r2SCAN run on In2AgIr2Mg5 (space group #127) finished: CIELAB lightness = 83, CIE a* = -1, b* value = 5, C* = 5
r2SCAN run on Ba3CaPd8 (space group R3m) finished: CIELAB lightness = 78, CIE a* = -5, b* value = 9, C* = 11
r2SCAN run on Zn11Sc3 (space group #71) finished: CIELAB lightness = 78, CIE a* = 2, b* value = 5, C* = 6
r2SCAN run on NbHf (space group #129) finished: CIELAB lightness = 78, CIE a* = 5, b* value = 6, C* = 8